[r2SCAN] Co8TaZr3 in R3m, rhombohedral, (01-12) surface: surface energy σ = 2.5 J/m^2
[HSE06, with r2SCAN's spin-orbit correction] P2Te2O9 in Cc: computed band gap energy E_g of the photodiode material = 4.93 eV
[r2SCAN] yttrium hexaboride in Pm-3m, cubic: 800 nm reflectivity = 86 %, polarization-dependent reflectance difference (800 nm) = 0 points
[HSE06] Ca2GaGeN in P21/m, monoclinic: computed direct band gap = 1.28 eV